[r²SCAN+rVV10] GeCl₄ adsorbed on the clean Ir(111) surface, intact molecule, surface coverage 0.98 nm^-2 (remark: partly dissociated, with a bond stretched by over 18%; at best metastable, as a reacted form is lower in r2SCAN+rVV10): distortion energy of the surface on adsorption = 0.18 eV, adsorbate deformation energy = 3.75 eV, ΔE_int of the deformed adsorbate and slab = -6.28 eV, nonlocal dispersion contribution to the adsorption energy = -0.75 eV, ΔZPE_ads = -0.01 eV, maximum harmonic frequency of the adsorbate = 410 cm^-1
[r²SCAN+rVV10] atomic Cl adsorbed on bare amorphous Al₂O₃, coverage of 0.90 nm⁻² (remark: one small patch, and a learned potential made the glass): distortion energy of the surface on adsorption = 0.87 eV, ΔE_int of the deformed adsorbate and slab = -2.68 eV, nonlocal dispersion contribution to the adsorption energy = -0.08 eV, ΔZPE_ads = 0.03 eV, maximum harmonic frequency of the adsorbate = 424 cm^-1
[r²SCAN+rVV10] adsorbed SiCl₄ on Si(111):H with every surface Si site bearing one H, intact molecule, surface coverage 0.87 nm^-2: distortion energy of the surface on adsorption = 0.00 eV, adsorbate deformation energy = 0.00 eV, ΔE_int of the deformed adsorbate and slab = -0.26 eV, nonlocal dispersion contribution to the adsorption energy = -0.22 eV, ΔZPE_ads = 0.01 eV, maximum harmonic frequency of the adsorbate = 615 cm^-1
[r²SCAN+rVV10] BF₃ on the TiN(111) surface passivated by 1 ML of oxygen in the next nitrogen lattice sites, a third of it O-H groups and the rest bare O, intact molecule, surface coverage 1.08 nm^-2 (remark: an idealized termination): distortion energy of the surface on adsorption = 0.43 eV, adsorbate deformation energy = 1.77 eV, ΔE_int of the deformed adsorbate and slab = -3.69 eV, nonlocal dispersion contribution to the adsorption energy = -0.25 eV, ΔZPE_ads = 0.03 eV, maximum harmonic frequency of the adsorbate = 1093 cm^-1
[r²SCAN+rVV10] ZrCp2Me2 adsorbed on α-cristobalite SiO2(101) with 4.9 single silanols per nm², intact molecule, surface coverage 0.61 nm^-2: distortion energy of the surface on adsorption = 0.13 eV, adsorbate deformation energy = 0.01 eV, ΔE_int of the deformed adsorbate and slab = -1.01 eV, nonlocal dispersion contribution to the adsorption energy = -0.47 eV
[r²SCAN+rVV10] SiMe3(NEt2) adsorbed on hydroxylated monoclinic HfO2(-111), with 2.3 terminal OH and 2.3 bridging OH per nm², coverage 0.76 per nm², intact: distortion energy of the surface on adsorption = 0.09 eV, adsorbate deformation energy = 0.09 eV, ΔE_int of the deformed adsorbate and slab = -1.24 eV, nonlocal dispersion contribution to the adsorption energy = -0.60 eV
[r²SCAN+rVV10] InMe2(OiPr) adsorbed on bare Cu(111), intact molecule, surface coverage 0.67 nm^-2 (remark: at best metastable, as a reacted form is lower in r2SCAN+rVV10): distortion energy of the surface on adsorption = 0.13 eV, adsorbate deformation energy = 1.34 eV, ΔE_int of the deformed adsorbate and slab = -3.69 eV, nonlocal dispersion contribution to the adsorption energy = -0.72 eV
[r²SCAN+rVV10] SiH₄ on clean AlN(101̄0), intact molecule, surface coverage 1.08 nm^-2 (remark: at best metastable, as a reacted form is lower in r2SCAN+rVV10): distortion energy of the surface on adsorption = 0.05 eV, adsorbate deformation energy = 0.09 eV, ΔE_int of the deformed adsorbate and slab = -0.72 eV, nonlocal dispersion contribution to the adsorption energy = -0.17 eV, ΔZPE_ads = 0.05 eV, maximum harmonic frequency of the adsorbate = 2296 cm^-1
[r²SCAN+rVV10] SiF₂ on Ru(0001) precovered with 0.25 ML O in hcp sites, (2×2) cell, intact molecule, surface coverage 0.99 nm^-2 (remark: a bond of the surface opens): distortion energy of the surface on adsorption = 1.41 eV, adsorbate deformation energy = 0.01 eV, ΔE_int of the deformed adsorbate and slab = -4.72 eV, nonlocal dispersion contribution to the adsorption energy = -0.27 eV, ΔZPE_ads = 0.08 eV, maximum harmonic frequency of the adsorbate = 893 cm^-1